We ran transition-state theory on r²SCAN+rVV10 on the reaction Ru(tmm)(CO)3 → Ru(tmm)(CO)2* + CO (Ru(tmm)(CO)3 = tricarbonyl(trimethylenemethane)ruthenium) at a full inhibitor layer of acetic acid (bound by AcOH + OH* → C2H3O2* + H2O; 5.6 per nm²) on Cu2O(100) with a bridging OH density of 5.6 nm⁻², as a model of the native oxide on Cu (1.43 nm² slab cell, gas phase at 10 Pa) (remark: not checked against measurements; a surface atom is drawn up, over an unknown barrier; from a constrained structure, not a true saddle; its electronic state is in doubt; the final products' energy is unknown; with estimated vibrations) and found that its log10 of the net rate per site in s⁻¹ at 150 °C, ignoring competing reactions is -42.1, its log10 of the net rate per site in s⁻¹ at 250 °C, ignoring competing reactions is -34.3 and its log10 of the net rate per site in s⁻¹ at 350 °C, ignoring competing reactions is -29.0.

When the reaction MoCl5 → MoCl4* + Cl* on pristine Rh(111) (0.99 nm² slab cell, gas phase at 10 Pa) is calculated with transition-state theory on rev-vdW-DF2//r²SCAN+rVV10 (remark: this method missed its lab check on sticking probabilities; its electronic state is in doubt; r2SCAN+rVV10's magnetism here may be an artefact; the product can fall back, so it assumes a further step that takes 1 s), the log10 of the net rate per site in s⁻¹ at 150 °C, ignoring competing reactions is 3.2, the log10 of the net rate per site in s⁻¹ at 250 °C, ignoring competing reactions is 2.6, the log10 of the net rate per site in s⁻¹ at 350 °C, ignoring competing reactions is 2.2 and the log10 of the net rate per site in s⁻¹ at 450 °C, ignoring competing reactions is 1.9.

When the reaction C2H5O* → C2H4 + O* + H* at a full inhibitor layer of ethanol (bound by EtOH + OH* → C2H5O* + H2O; 4.5 per nm²) on hydroxylated m-ZrO2(-111) slab carrying 4.5 bridging OH per nm² (lateral cell area: 1.33 nm²) is calculated with transition-state theory on r²SCAN+rVV10 (remark: this method missed its lab check on layers' densities and losses), the log10 of the net rate per site in s⁻¹ at 150 °C, ignoring competing reactions is -6.8, the log10 of the net rate per site in s⁻¹ at 250 °C, ignoring competing reactions is -3.0, the log10 of the net rate per site in s⁻¹ at 350 °C, ignoring competing reactions is -0.5 and the log10 of the net rate per site in s⁻¹ at 450 °C, ignoring competing reactions is 1.4.

We ran transition-state theory on r²SCAN+rVV10 on the reaction aniline → NHPh* + H* (by N-H scission, opening one of the surface's Si-Si bonds) on Si(110), with one H on each top Si atom (1.25 nm² cell, gas at 10 Pa) (remark: this method missed its lab check on sticking probabilities; the product can fall back, so it assumes a further step that takes 1 s) and found that its log10 of the net rate per site in s⁻¹ at 150 °C, ignoring competing reactions is -13.5, its log10 of the net rate per site in s⁻¹ at 250 °C, ignoring competing reactions is -12.4, its log10 of the net rate per site in s⁻¹ at 350 °C, ignoring competing reactions is -12.5 and its log10 of the net rate per site in s⁻¹ at 450 °C, ignoring competing reactions is -12.6.